Calculated properties

Q: What does LAK on r2SCAN geometries give for an O atom (bonded to 1 Ga and 2 Zn; to 2 Ga and 1 Zn without the defect; 3.58 Å from the defect) at an O vacancy holding one H (charge -1; as H on metal; the missing O was bonded to 2 Ga and 1 Zn; nearest metals Ga at 1.7 Å, Ga at 1.8 Å, Zn at 3.1 Å, Zn at 3.3 Å and In at 3.4 Å) in a-InGaZnO₄ at a low density of 5.24 g/cm³ (remark: such values missed their lab check; a learned potential made the glass; metals trap two of the electrons, and in HSE06 such forms are almost never as stable as charge +1)?
A: The ¹⁷O quadrupole coupling constant (C_Q) is 4.65 MHz.